Relaxed structures from a DFT study of CH2OH adsorbed on Ru(0001) precovered with 5.9 CH3 per nm²

They can include metastable forms and reference structures, such as a clean host or a free molecule. Learned potentials proposed many of the starting structures, and made any amorphous part.

A slab (C7H21ORu64), relaxed in rev-vdW-DF2 with the first 32 atoms held:
93
Lattice="10.8425 0 0 -5.4212 9.3898 0 0 0 22.5" pbc="T T F"
Ru 0 1.565 6
Ru 2.711 1.565 6
Ru 5.421 1.565 6
Ru 8.132 1.565 6
Ru -1.355 3.912 6
Ru 1.355 3.912 6
Ru 4.066 3.912 6
Ru 6.777 3.912 6
Ru -2.711 6.26 6
Ru 0 6.26 6
Ru 2.711 6.26 6
Ru 5.421 6.26 6
Ru -4.066 8.607 6
Ru -1.355 8.607 6
Ru 1.355 8.607 6
Ru 4.066 8.607 6
Ru 1.355 0.783 8.138
Ru 4.066 0.783 8.138
Ru 6.777 0.783 8.138
Ru 9.487 0.783 8.138
Ru 0 3.13 8.138
Ru 2.711 3.13 8.138
Ru 5.421 3.13 8.138
Ru 8.132 3.13 8.138
Ru -1.355 5.477 8.138
Ru 1.355 5.477 8.138
Ru 4.066 5.477 8.138
Ru 6.777 5.477 8.138
Ru -2.711 7.825 8.138
Ru 0 7.825 8.138
Ru 2.711 7.825 8.138
Ru 5.421 7.825 8.138
Ru 6.784 3.908 10.246
Ru 0.009 1.554 10.292
Ru 2.699 1.56 10.269
Ru 5.438 1.573 10.268
Ru 8.132 1.565 10.261
Ru -1.356 3.906 10.268
Ru 1.377 3.916 10.282
Ru 4.081 3.902 10.263
Ru 0.017 6.244 10.262
Ru 5.431 6.25 10.262
Ru -2.71 6.256 10.251
Ru 2.707 6.266 10.25
Ru -4.056 8.619 10.269
Ru -1.361 8.592 10.261
Ru 1.357 8.598 10.254
Ru 4.071 8.621 10.277
Ru 4.091 0.73 12.297
Ru 6.73 0.744 12.321
Ru 2.774 3.136 12.338
Ru 0.043 3.164 12.325
Ru -1.399 5.502 12.323
Ru 4.056 5.525 12.307
Ru 6.798 5.469 12.336
Ru -2.727 7.773 12.336
Ru 0.011 7.837 12.321
Ru 2.735 7.796 12.329
Ru 5.395 7.804 12.312
Ru 1.365 0.769 12.392
Ru 9.459 0.808 12.351
Ru 5.381 3.142 12.357
Ru 8.139 3.087 12.367
Ru 1.322 5.435 12.363
C -2.781 6.249 14.078
C 4.032 7.082 14.054
C 0.026 9.292 14.059
C 4.348 3.164 14.265
H 0.232 3.572 14.337
C 0.748 4.584 14.265
C 8.398 2.557 14.417
H 3.225 2.998 14.354
H 4.534 0.362 14.498
H 6.329 0.417 14.515
O 9.12 1.255 14.502
H 7.142 5.726 14.465
H 3.997 6.084 14.544
H -2.82 7.285 14.504
H 4.939 7.603 14.459
H 3.153 7.655 14.46
H 0.06 8.239 14.455
C 1.397 0.725 14.553
H -1.92 5.738 14.559
H 4.542 4.105 14.802
H 1.677 4.442 14.841
H 0.088 5.267 14.82
H 2.371 0.383 14.938
H 10.016 1.401 14.868
H 4.764 2.334 14.857
H 7.434 2.393 14.921
H 0.643 0.026 14.955
H 1.227 1.728 14.984
H -1.869 3.303 14.988

A slab (C7H21ORu64), relaxed in rev-vdW-DF2 with the first 32 atoms held:
93
Lattice="10.8425 0 0 -5.4212 9.3898 0 0 0 22.5" pbc="T T F"
Ru 0 1.565 6
Ru 2.711 1.565 6
Ru 5.421 1.565 6
Ru 8.132 1.565 6
Ru -1.355 3.912 6
Ru 1.355 3.912 6
Ru 4.066 3.912 6
Ru 6.777 3.912 6
Ru -2.711 6.26 6
Ru 0 6.26 6
Ru 2.711 6.26 6
Ru 5.421 6.26 6
Ru -4.066 8.607 6
Ru -1.355 8.607 6
Ru 1.355 8.607 6
Ru 4.066 8.607 6
Ru 1.355 0.783 8.138
Ru 4.066 0.783 8.138
Ru 6.777 0.783 8.138
Ru 9.487 0.783 8.138
Ru 0 3.13 8.138
Ru 2.711 3.13 8.138
Ru 5.421 3.13 8.138
Ru 8.132 3.13 8.138
Ru -1.355 5.477 8.138
Ru 1.355 5.477 8.138
Ru 4.066 5.477 8.138
Ru 6.777 5.477 8.138
Ru -2.711 7.825 8.138
Ru 0 7.825 8.138
Ru 2.711 7.825 8.138
Ru 5.421 7.825 8.138
Ru 0.005 1.567 10.253
Ru 2.724 1.574 10.26
Ru 5.423 1.562 10.267
Ru 8.136 1.569 10.261
Ru -1.365 3.909 10.258
Ru 1.376 3.899 10.268
Ru 4.054 3.908 10.268
Ru 6.801 3.909 10.27
Ru -2.714 6.261 10.254
Ru 0.006 6.264 10.265
Ru 2.717 6.268 10.258
Ru 5.427 6.256 10.263
Ru -4.053 8.59 10.269
Ru -1.355 8.6 10.254
Ru 1.372 8.599 10.29
Ru 4.06 8.593 10.268
Ru 4.058 0.745 12.327
Ru 1.334 0.764 12.304
Ru 6.788 0.803 12.336
Ru 9.538 0.766 12.311
Ru -0.008 3.177 12.322
Ru 5.411 3.178 12.309
Ru -1.335 5.451 12.329
Ru 1.322 5.459 12.314
Ru 4.096 5.473 12.324
Ru 6.751 5.465 12.341
Ru -2.68 7.822 12.346
Ru -0.029 7.846 12.339
Ru 5.435 7.86 12.332
Ru 2.708 3.09 12.383
Ru 8.124 3.067 12.392
Ru 2.693 7.789 12.392
C 0.069 0.005 14.047
C -0.043 4.718 14.043
C 5.414 4.751 14.038
C -1.369 8.61 14.072
C 7.885 2.49 14.429
H 4.058 0.254 14.498
H 0.98 0.49 14.48
H 10.038 0.53 14.5
O 7.005 1.288 14.49
C 2.709 2.964 14.532
H -0.043 3.686 14.478
H 5.388 3.717 14.462
H -0.953 5.228 14.465
H 0.845 5.239 14.481
H 4.534 5.285 14.477
H 6.324 5.255 14.466
H -2.284 8.104 14.483
H -0.501 8.082 14.532
H 5.475 8.349 14.459
C 2.552 7.685 14.551
H 7.497 0.536 14.878
H 8.835 2.237 14.927
H 3.597 2.431 14.906
H 1.816 2.454 14.925
H 2.725 3.985 14.947
H 2.867 6.705 14.943
H 1.529 7.856 14.923
H 7.381 3.265 15.026
H 3.226 8.427 15.019

A slab (C7H21ORu64), relaxed in rev-vdW-DF2 with the first 32 atoms held:
93
Lattice="10.8425 0 0 -5.4212 9.3898 0 0 0 22.5" pbc="T T F"
Ru 0 1.565 6
Ru 2.711 1.565 6
Ru 5.421 1.565 6
Ru 8.132 1.565 6
Ru -1.355 3.912 6
Ru 1.355 3.912 6
Ru 4.066 3.912 6
Ru 6.777 3.912 6
Ru -2.711 6.26 6
Ru 0 6.26 6
Ru 2.711 6.26 6
Ru 5.421 6.26 6
Ru -4.066 8.607 6
Ru -1.355 8.607 6
Ru 1.355 8.607 6
Ru 4.066 8.607 6
Ru 1.355 0.783 8.138
Ru 4.066 0.783 8.138
Ru 6.777 0.783 8.138
Ru 9.487 0.783 8.138
Ru 0 3.13 8.138
Ru 2.711 3.13 8.138
Ru 5.421 3.13 8.138
Ru 8.132 3.13 8.138
Ru -1.355 5.477 8.138
Ru 1.355 5.477 8.138
Ru 4.066 5.477 8.138
Ru 6.777 5.477 8.138
Ru -2.711 7.825 8.138
Ru 0 7.825 8.138
Ru 2.711 7.825 8.138
Ru 5.421 7.825 8.138
Ru 0.013 1.561 10.253
Ru 2.721 1.573 10.25
Ru 5.427 1.563 10.271
Ru 8.134 1.57 10.278
Ru -1.365 3.908 10.258
Ru 1.376 3.898 10.268
Ru 4.056 3.905 10.269
Ru 6.798 3.909 10.27
Ru -2.714 6.26 10.252
Ru 0.005 6.261 10.261
Ru 2.713 6.266 10.254
Ru 5.422 6.255 10.271
Ru -4.054 8.604 10.268
Ru -1.354 8.603 10.254
Ru 1.374 8.595 10.283
Ru 4.059 8.595 10.267
Ru 1.322 0.724 12.343
Ru 4.06 0.738 12.336
Ru 6.777 0.78 12.312
Ru 9.49 0.787 12.32
Ru 0 3.173 12.312
Ru 5.416 3.175 12.319
Ru -1.327 5.449 12.324
Ru 1.322 5.457 12.315
Ru 4.087 5.463 12.326
Ru 6.741 5.462 12.334
Ru -2.673 7.818 12.344
Ru -0.022 7.849 12.34
Ru 5.461 7.84 12.325
Ru 2.701 3.074 12.385
Ru 8.115 3.094 12.377
Ru 2.689 7.81 12.378
C -0.039 4.71 14.039
C 5.381 4.771 14.04
C -1.35 8.583 14.077
C -4.932 9.312 14.153
H 5.676 8.19 14.286
H 4.039 0.221 14.515
O 10.105 0.655 14.475
C 7.952 2.818 14.5
C 2.691 2.929 14.531
H -0.045 3.674 14.463
H 5.383 3.745 14.481
H -0.944 5.219 14.469
H 0.854 5.219 14.48
H 4.475 5.289 14.455
H 6.266 5.308 14.473
C 2.519 7.915 14.526
H -2.25 8.04 14.477
H -0.465 8.076 14.533
H 7.185 2.078 14.799
H 1.241 0.099 14.944
H 9.474 0.06 14.94
H 1.799 2.407 14.907
H 3.582 2.402 14.905
H 8.918 2.493 14.905
H 2.699 3.949 14.948
H 1.776 7.213 14.935
H 2.213 8.922 14.872
H 7.683 3.781 14.959
H 3.487 7.633 14.985

A slab (C7H21ORu64), relaxed in rev-vdW-DF2 with the first 32 atoms held:
93
Lattice="10.8425 0 0 -5.4212 9.3898 0 0 0 22.5" pbc="T T F"
Ru 0 1.565 6
Ru 2.711 1.565 6
Ru 5.421 1.565 6
Ru 8.132 1.565 6
Ru -1.355 3.912 6
Ru 1.355 3.912 6
Ru 4.066 3.912 6
Ru 6.777 3.912 6
Ru -2.711 6.26 6
Ru 0 6.26 6
Ru 2.711 6.26 6
Ru 5.421 6.26 6
Ru -4.066 8.607 6
Ru -1.355 8.607 6
Ru 1.355 8.607 6
Ru 4.066 8.607 6
Ru 1.355 0.783 8.138
Ru 4.066 0.783 8.138
Ru 6.777 0.783 8.138
Ru 9.487 0.783 8.138
Ru 0 3.13 8.138
Ru 2.711 3.13 8.138
Ru 5.421 3.13 8.138
Ru 8.132 3.13 8.138
Ru -1.355 5.477 8.138
Ru 1.355 5.477 8.138
Ru 4.066 5.477 8.138
Ru 6.777 5.477 8.138
Ru -2.711 7.825 8.138
Ru 0 7.825 8.138
Ru 2.711 7.825 8.138
Ru 5.421 7.825 8.138
Ru 8.13 1.561 10.249
Ru -4.054 8.61 10.247
Ru 0.015 1.55 10.267
Ru 2.709 1.551 10.264
Ru 5.431 1.551 10.269
Ru -1.347 3.913 10.284
Ru 1.353 3.917 10.273
Ru 4.074 3.917 10.255
Ru 6.79 3.921 10.263
Ru 2.699 6.249 10.267
Ru 5.444 6.248 10.265
Ru -2.718 6.254 10.271
Ru 0.023 6.253 10.278
Ru -1.351 8.604 10.268
Ru 1.351 8.608 10.252
Ru 4.075 8.608 10.258
Ru 4.075 0.826 12.336
Ru 6.803 0.781 12.341
Ru 9.444 0.795 12.319
Ru 0.017 3.094 12.342
Ru 2.761 3.126 12.308
Ru 5.399 3.112 12.309
Ru 8.122 3.09 12.329
Ru -1.358 5.529 12.325
Ru 4.071 5.534 12.321
Ru -2.681 7.823 12.335
Ru -0.03 7.82 12.339
Ru 2.742 7.805 12.315
Ru 5.397 7.813 12.308
Ru 1.33 0.796 12.373
Ru 6.779 5.437 12.386
Ru 1.362 5.451 12.402
C -1.374 7.129 14.041
C 4.08 7.106 14.034
C 8.108 1.55 14.065
C 4.124 2.359 14.051
C 0.933 1.236 14.415
H 4.989 7.621 14.444
H 7.195 1.048 14.484
H 8.979 1.034 14.53
H 4.1 1.314 14.466
O 0.235 2.544 14.496
H 8.117 2.589 14.481
H 5.03 2.841 14.495
H 3.248 2.894 14.49
C 6.787 5.296 14.534
H -1.398 6.1 14.477
H 4.074 6.086 14.49
H -0.478 7.643 14.478
H 3.194 7.646 14.46
H -2.269 7.666 14.46
C 1.34 5.391 14.556
H 0.256 0.513 14.894
H 0.833 3.221 14.874
H 5.891 4.788 14.925
H 7.672 4.757 14.907
H 6.808 6.316 14.949
H 1.852 1.298 15.019
H 2.161 4.772 14.963
H 0.377 5.028 14.951
H 1.48 6.404 14.965

A slab (C7H21ORu64), relaxed in rev-vdW-DF2 with the first 32 atoms held:
93
Lattice="10.8425 0 0 -5.4212 9.3898 0 0 0 22.5" pbc="T T F"
Ru 0 1.565 6
Ru 2.711 1.565 6
Ru 5.421 1.565 6
Ru 8.132 1.565 6
Ru -1.355 3.912 6
Ru 1.355 3.912 6
Ru 4.066 3.912 6
Ru 6.777 3.912 6
Ru -2.711 6.26 6
Ru 0 6.26 6
Ru 2.711 6.26 6
Ru 5.421 6.26 6
Ru -4.066 8.607 6
Ru -1.355 8.607 6
Ru 1.355 8.607 6
Ru 4.066 8.607 6
Ru 1.355 0.783 8.138
Ru 4.066 0.783 8.138
Ru 6.777 0.783 8.138
Ru 9.487 0.783 8.138
Ru 0 3.13 8.138
Ru 2.711 3.13 8.138
Ru 5.421 3.13 8.138
Ru 8.132 3.13 8.138
Ru -1.355 5.477 8.138
Ru 1.355 5.477 8.138
Ru 4.066 5.477 8.138
Ru 6.777 5.477 8.138
Ru -2.711 7.825 8.138
Ru 0 7.825 8.138
Ru 2.711 7.825 8.138
Ru 5.421 7.825 8.138
Ru 0.018 1.564 10.279
Ru 2.705 1.567 10.252
Ru 5.423 1.58 10.26
Ru 8.137 1.559 10.257
Ru -1.343 3.924 10.27
Ru 1.358 3.909 10.264
Ru 4.08 3.896 10.272
Ru 6.773 3.905 10.263
Ru -2.693 6.25 10.262
Ru -0.004 6.256 10.255
Ru 2.71 6.272 10.268
Ru 5.427 6.254 10.272
Ru -4.051 8.605 10.266
Ru -1.356 8.599 10.253
Ru 1.379 8.597 10.267
Ru 4.065 8.593 10.271
Ru 1.375 0.764 12.342
Ru 4.11 0.78 12.313
Ru 6.736 0.763 12.317
Ru 9.485 0.818 12.317
Ru -0.03 3.108 12.338
Ru 8.165 3.112 12.319
Ru 2.704 3.164 12.336
Ru 4.026 5.449 12.324
Ru 1.375 5.455 12.328
Ru 6.787 5.475 12.306
Ru 5.42 7.822 12.325
Ru -0.006 7.864 12.316
Ru 5.469 3.164 12.383
Ru -1.366 5.524 12.381
Ru 2.726 7.845 12.387
Ru -2.757 7.863 12.367
C 5.379 0.034 14.037
C 2.642 4.664 14.04
C -1.338 2.317 14.054
C -3.556 8.71 14.163
H 1.582 0.431 14.29
H 6.276 0.536 14.476
H 4.495 0.58 14.461
H 9.524 1.29 14.499
H -0.424 2.834 14.458
H 8.633 2.847 14.506
C 5.706 3.41 14.507
H 2.628 3.628 14.474
H 1.741 5.185 14.463
H 3.532 5.178 14.479
C -1.559 5.636 14.524
C 2.79 7.904 14.533
O 6.025 8.029 14.528
H -0.063 8.392 14.469
H 6.26 7.096 14.722
H 5.917 4.45 14.817
H 6.509 2.775 14.912
H -2.532 5.241 14.867
H -1.452 6.66 14.912
H 1.896 7.4 14.933
H 3.683 7.39 14.912
H 2.808 8.933 14.922
H 4.758 3.107 14.979
H -0.766 5.016 14.973
H -2.818 8.58 14.976
